DFT results

| Crystal | Symmetry | System | Method | Remark | Result |
|---|---|---|---|---|---|
| Ag3SnF7 | Cm | - | r2SCAN meta-GGA | signs depend on the cell's orientation | piezoelectric stress constant (e$_{31}$) -0.31 C/m2; piezoelectric stress constant (e$_{32}$) -0.24 C/m2; piezoelectric stress constant (e$_{33}$) -0.09 C/m2; piezoelectric stress constant (e$_{35}$) -0.16 C/m2 |
| MnSc$_2$S$_4$ | #12 | at a temperature of 300 K | r2SCAN meta-GGA | - | lattice thermal conductivity 3.5 W/mK; isotopically pure lattice thermal conductivity 3.5 W/mK; phonon thermal conductivity κ$_{ph}$ in grains of size 100 nm 2.6 W/mK; lattice thermal diffusivity 1.9 mm²/s; isochoric volumetric heat capacity 1.85 MJ/(m³ K); anharmonic linewidth/frequency (heat-capacity-weighted, %) 2.5 |
| MnSc$_2$VO$_6$ | #1 | at a temperature of 600 K | r2SCAN+U | - | cutoff frequency for 50% of the phonon heat transport in 100 nm grains 91 cm⁻¹; cutoff frequency for 90% of the phonon heat transport in 100 nm grains 227 cm⁻¹ |
| Sr$_2$ScSbO$_6$ | #14 | free carriers (electrons) | r2SCAN + SOC | - | maximum S²σ/τ at room temperature 9.1 ×10¹⁰ W/(m K² s); maximum S²σ/τ at 600 K 26 ×10¹⁰ W/(m K² s); maximum S²σ/τ at 900 K 45 ×10¹⁰ W/(m K² s) |
| SrCa$_2$CuF$_8$ | #2 | at a temperature of 300 K | r2SCAN meta-GGA | - | median phonon MFP for thermal transport 6.7 nm; median group velocity v$_g$ of the heat carriers 2.6 km s⁻¹; median τ of heat-carrying phonons 2.3 ps |
| Ni2Te3O8 | C2/c | - | r2SCAN+U and PBEsol+U | - | strongest infrared line wavenumber 494 cm⁻¹; integrated intensity of the strongest infrared absorption band 1275 km/mol; total infrared intensity 9429 km/mol; highest infrared-active longitudinal optical mode frequency 758 cm⁻¹ |
| Na$_5$Tb$_4$Si$_4$O$_{16}$F | #82 | - | r2SCAN meta-GGA | - | rms displacement of Na along c at 298 K 0.159 angstrom; root-mean-square displacement of sodium perpendicular to the c axis at 298 K 0.109 angstrom; rms displacement of Tb along c at 298 K 0.069 angstrom; root-mean-square displacement of terbium perpendicular to the c axis at 298 K 0.064 angstrom; rms displacement of Si along c at 298 K 0.061 angstrom; root-mean-square displacement of silicon perpendicular to the c axis at 298 K 0.068 angstrom |
| Dy$_3$GaS$_6$ | #36 | at a temperature of 300 K | r2SCAN meta-GGA | - | median phonon MFP for thermal transport 68 nm; median group velocity v$_g$ of the heat carriers 2.3 km s⁻¹; median τ of heat-carrying phonons 27 ps |
| SiP$_2$O$_7$ | #14 | - | r2SCAN meta-GGA | - | average on-site force constant of Si 459 N/m; average on-site force constant of P 1052 N/m; average on-site force constant of O 429 N/m |
| CaLu$_2$O$_4$ | #63 | - | r2SCAN meta-GGA | without LO-TO splitting | maximum zone-center phonon frequency (no LO-TO splitting) 625 cm⁻¹ |
| CrRh$_3$ | #221 | at a temperature of 600 K | r2SCAN meta-GGA | metallic, and in good metals electrons carry most of the heat; the lattice part leaves out scattering by electrons, so may be too high | lattice thermal conductivity 7.7 W/mK; isotopically pure lattice thermal conductivity 7.7 W/mK; phonon thermal conductivity κ$_{ph}$ in grains of size 100 nm 6.5 W/mK; lattice thermal diffusivity 2.6 mm²/s; isochoric volumetric heat capacity 3.01 MJ/(m³ K); anharmonic linewidth/frequency (heat-capacity-weighted, %) 1.1 |
| CoP$_2$ | #14 | holes in the valence band | r2SCAN + SOC | The undoped crystal's own electrons and holes change the coefficient by 10 μV/K or more up to 10¹⁹ per cm³ at 600 K and up to 10²⁰ at 900 K, and the second set's often at heavier doping and lower temperature too. Those values hang on the gap, and on giving electrons and holes the same relaxation time. r2SCAN usually makes a gap too narrow. HSE06 gives these bands a gap of 0.77 eV | thermopower at room temperature for a doping level of 1e+18 cm⁻³ 475 μV K⁻¹; thermopower at room temperature for a doping level of 1e+19 cm⁻³ 283 μV K⁻¹; thermopower at room temperature for a doping level of 1e+20 cm⁻³ 137 μV K⁻¹; thermopower at room temperature for a doping level of 1e+21 cm⁻³ 73 μV K⁻¹ |